a-Si3N4 with an areal density of 4.3 per nm² for NH2 and 4.3 per nm² for NH, reaction N-H* + Ru(cymene)(chd) → N-Ru(cymene)(chd·H)* (Ru(cymene)(chd) = (1,3-cyclohexadiene)(p-cymene)ruthenium) at a full inhibitor layer of acetylacetone (enol) (bound by Hacac + NH2* → C5H7O2* + NH3; 3.4 per nm²), less one molecule per cell,, 1.16 nm² supercell by r²SCAN+rVV10 (remark: not checked against measurements; a higher saddle may lie on the way; a spectator ligand has slipped on or left its metal; from a constrained structure, not a true saddle; its edge-sharing tetrahedra may be unusually reactive; one patch of a glass that a learned potential made; the slab has a lower form) -> saddle-point energy relative to the isolated reactants 3.96 eV, inhibitor-induced shift in transition-state energy (inhibited minus uninhibited surface, each at its best site) 3.33 eV
a-Al2O3 (7.2 OH/nm²), reaction O-H* + MoO2Cl2 → O-MoO2Cl* + HCl at a full inhibitor layer of hexanethiol (bound by HexSH + OH* → C6H13S* + H2O; 4.5 per nm²), 1.11 nm² supercell by HSE06-D3(BJ)//r²SCAN+rVV10 (remark: not checked against measurements; one patch of a glass that a learned potential made; the slab has a lower form) -> saddle-point energy relative to the isolated reactants 0.96 eV, activation barrier from the adsorbed state 1.70 eV, ΔE, separated reactants → adsorbed products 0.42 eV, E(separated products) − E(separated reactants) 0.19 eV
a-HfO2 (6.7 OH/nm²), reaction O-[C6H11]* + HfCl4 → O-HfCl3* + [C6H11]Cl at a full inhibitor layer of 3-hexyne (bound by hexyne + H* → C6H11*; 2.5 per nm²), 1.19 nm² supercell by rev-vdW-DF2//r²SCAN+rVV10 (remark: not checked against measurements; from a constrained structure, not a true saddle; one patch of a glass that a learned potential made) -> saddle-point energy relative to the isolated reactants 0.82 eV, activation barrier from the adsorbed state 1.88 eV
clean TiN(100) surface, reaction SiH2I2 → SiH2I* + I* at a full inhibitor layer of aniline (bound by aniline → C6H6N* + ½ H2; 4.5 per nm²), 1.78 nm² supercell by optB88-vdW//r²SCAN+rVV10 (remark: not checked against measurements; the top may be a constrained point on the way into the layer) -> saddle-point energy relative to the isolated reactants 0.71 eV